Calculated properties

- α-cristobalite SiO2(101) with 4.9 single silanols per nm², O atom (in C9H24HfN3O3; bonded to H and O) of the adsorbed product of the step O-Hf(NEtMe)3* + O3 → O-Hf(NEtMe)2(NMeCHMe-OOOH)* (earlier: Hf(NEtMe)4 binds at O-H and loses NEtMe as HNEtMe), coverage 0.61 per nm²: r2SCAN on r2SCAN+rVV10 geometries (remark: the product may have lower forms) Bader charge of O (ground state) -0.59 e